LAK on r2SCAN geometries predicts that a Zn atom (neighbours O at 1.92 and 1.94 Å; H at 1.53 Å; nearest metal Zn at 2.87 Å; 1.53 Å from the defect) at an O vacancy holding one H (charge -1; as H on metal; the missing O was bonded to 2 In and 1 Zn; nearest metals In at 1.4 Å, In at 2.4 Å, Zn at 2.6 Å, Ga at 3.1 Å and In at 3.7 Å) in amorphous InGaZnO4 of low density (4.75 g/cm³) (remark: such values missed their lab check; a learned potential made the glass; metals trap two of the electrons, and in HSE06 such forms are almost never as stable as charge +1) has a ⁶⁷Zn quadrupolar coupling constant C_Q of 52.0 MHz and a quadrupolar asymmetry parameter η_Q of 0.60.

r2SCAN meta-GGA gives a Zn atom (bonded to 4 O at 1.87 to 2.29 Å) in amorphous In-Ga-Zn oxide (In:Ga:Zn = 4:2:3) (defect-free, quenched sample 5) (remark: such values missed their lab check; a learned potential made the glass) a ⁶⁷Zn quadrupolar coupling constant C_Q of -35.7 MHz and a quadrupolar asymmetry parameter η_Q of 0.65.